Q: What does HSE06 give for Ac1 Hf4 N6 (Cmcm)?
A: The theoretical band gap is 0.00 eV.

Q: What does r2SCAN give for Y6Bi17CoO36 (P1)?
A: The density is 7.59 g/cm³, the energy above competing phases is 95 meV/atom and the cohesive energy is 4.70 eV/atom.

Task: estimate the r2SCAN+U result for MnP4O11 (P-1) (remark: the magnetic order is undecided).
Answer: net moment 0.00 μB/atom

Task: estimate the r2SCAN result for Au1 Ga3 Th2 (P-6m2).
Answer: density 10.55 g/cm³, energy above competing phases 59 meV/atom, cohesive energy 4.67 eV/atom and states at Fermi level 0.91 per eV per atom

Task: estimate the r2SCAN+rVV10 result for Cd1 Mg1 S1 Se1 (P3m1).
Answer: net moment 0.00 μB/atom

Task: estimate the r2SCAN+D4 result for Zn8MoP8Se7S16 (Cm).
Answer: shear modulus 11 GPa and Young's modulus 29 GPa

Q: What does r2SCAN give for HoAuIn (P-62m)?
A: The shear modulus is 42 GPa and the Young's modulus is 109 GPa.

Q: What does r2SCAN+rVV10 give for Na3Mg2SbS6 (C2/m)?
A: The shear modulus is 36 GPa and the Young's modulus is 87 GPa.